With HSE, we obtain for tetragonal CdLiBN2 (I-4m2) (in the unit cell of LiMgBN2) a calculated band-gap energy of 2.80 eV.
Calculations on monoclinic BeP2 (P21/c) (at a pressure of 2.5 GPa) with mBJ yield a calculated band-gap energy of 1.69 eV.
Calculations on monoclinic Zn5SeTe4 (Cm) (uniaxial [001] strain of +2%) with HSE yield a calculated band-gap energy of 2.00 eV.
With HSE06+D3, we obtain for Hf3PtS2Se6 (P2/m) (+0.5% uniaxial strain along [010]) a calculated band-gap energy of 0.89 eV.
With r²SCAN+rVV10, we obtain for rhombohedral Al4As3Sb (R3m) a calculated band-gap energy of 0.89 eV.
Calculations on SnVF5 (Immm) (spins alternating (110) planes) with HSE (remark: doubtful: the cells may be in different spin or electronic states, so their differences needn't come from the stated change) yield a calculated band-gap energy of 3.37 eV.
Calculations on InAs (P63mc) (on the lattice of InSb) with HSE yield a calculated band-gap energy of 0.00 eV. In experiments on unstrained InAs (F-43m), the band gap is 0.35 eV (298 K).
Calculations on monoclinic C2H9N11O8 (C2/c) (at a pressure of 1.5 GPa) with HSE06+D3(BJ) yield a calculated band-gap energy of 4.53 eV.
With HSE, we obtain for monoclinic MnAu5Ag4 (P2/m) (remark: not the ground state) a calculated band-gap energy of 0.00 eV.
With WC, we obtain for CsInS2 (R-3m) a calculated band-gap energy of 1.86 eV.
Calculations on cubic ZnNiC6N6 (Fm-3m) with SG4 yield a calculated band-gap energy of 3.19 eV.
With MS-PBEl, we obtain for rhombohedral TaS2 (R-3m) (uniaxial [0001] strain of +1%) a calculated band-gap energy of 0.00 eV.
With r²SCAN+rVV10, we obtain for hexagonal TiZr4C2Se (P-6m2) a calculated band-gap energy of 0.00 eV.
Calculations on NbCr3Al2C2 (P3m1) with HSE yield a calculated band-gap energy of 0.00 eV.
With GGA-PBEsol, we obtain for monoclinic Sn2Pd7AgAu2 (Cm) a calculated band-gap energy of 0.00 eV.
Calculations on rhombohedral La2MgSiO6 (R-3) (biaxially strained by -3.6% in the (0001) plane) with HSE yield a calculated band-gap energy of 5.13 eV.